Calculations on Rh (rhodium) [P6<sub>3</sub>/mmc, no. 194] with vdW-DF-cx yield a density of states N(E) averaged over approximately E<sub>F</sub> ± 0.2 eV of 1.502 states/eV per atom and a mean Fermi velocity ⟨v<sub>F</sub>⟩ of 4.106 10⁵ m/s.
With EAM (force field), we obtain for AlCu [Pmmn] (+2.4% biaxial strain in the (010) plane) (remark: doubtful: it relaxed to a cell whose proportions differ from the given one's by over 8%; without LO-TO splitting) a maximum zone-center phonon frequency (no LO-TO splitting) of 276 cm⁻¹.
Calculations on In<sub>6</sub>As<sub>5</sub>N [P31m, no. 157] (+2.4% biaxial (0001) strain at constant perpendicular cell length) with GGA-PBEsol yield a strain-induced change in total energy of 12.68 meV atom⁻¹ and a ⟨σ<sub>∥</sub>⟩ (tension positive) of 3.228 GPa.
Calculations on GeSi2N4 [Cc] (-3% biaxial strain in the (001) plane) with GGA-PBE yield a volume of 9.9 Å^3/atom.